According to HSE06, TlInBr2Cl (P1, triclinic) has a computed VBM–CBM gap of 1.9 eV.
At the HSE06 level, MgAuZn2Se4 (I-42m) (+1.2% biaxial strain in the (001) plane) shows a computed VBM–CBM gap of 0.0 eV.
According to HSE06, Sc3In2Al (P4/mmm, tetragonal) has a computed VBM–CBM gap of 0.0 eV.
At the PBE0-1/3 level, CsRbNa2Ti2O6 (Amm2, orthorhombic) shows a computed VBM–CBM gap of 6.8 eV.
According to r2SCAN, Al3GaPAsSb2 (Amm2) has a computed VBM–CBM gap of 0.6 eV.
At the DD-r2SCANH level, Sc2Te3 (P21/m, monoclinic) shows a computed VBM–CBM gap of 1.0 eV.
At the HSE06 level, Ag3Sn4 (R-3m, rhombohedral) shows a computed VBM–CBM gap of 0.0 eV.
At the WC level, NaAlSbH (R3m, rhombohedral) shows a computed VBM–CBM gap of 1.3 eV.
At the HSE12s level, Ga4BP4Sb (R3m, rhombohedral) (at 9 GPa) shows a computed VBM–CBM gap of 0.0 eV.
At the HSE06 level, ZrWNb2N4 (P3m1) shows a computed VBM–CBM gap of 0.0 eV.
At the HSE06 level, B3As2Sb (I-4m2, tetragonal) shows a computed VBM–CBM gap of 1.5 eV.
According to HISS, ZrNbAs (I4/mmm, tetragonal) ((001)-plane biaxial strain: +1.6%) has a computed VBM–CBM gap of 0.0 eV.
According to HSE12s, Co2PdNi3As3 (Amm2, orthorhombic) has a computed VBM–CBM gap of 0.0 eV.
According to rev-vdW-DF2, PdNiGe (P4/nmm, tetragonal) (uniaxially strained by +1.5% along [110]) has a computed VBM–CBM gap of 0.0 eV.
According to r2SCAN, Sr2AlAsO6 (Fm-3m, cubic) (uniaxially strained by +1% along [111]) (remark: doubtful: two programs disagree under PBEsol) has a computed VBM–CBM gap of 2.1 eV.
At the PBEsol+DMFT level, Pt3Rh (Pm-3m, cubic) (at 2 GPa) shows a computed VBM–CBM gap of 0.0 eV.